Computed values

[r²SCAN+rVV10] bare (010) face of beta-Ga2O3, surface O atom (bonded to Ga, and to Si of the adsorbate; 0.5 Å above the adsorbate-free surface's top heavy atom) beside reacted SiH2I2 (split into SiH2 (on O) and 2 × I (on Ga)), surface coverage 0.73 nm⁻² (remark: the surface is metastable, as it has a lower form; other products may be lower): r(O-Ga) = 1.85 angstrom, O(surface)-Si(adsorbate) bond distance = 1.60 angstrom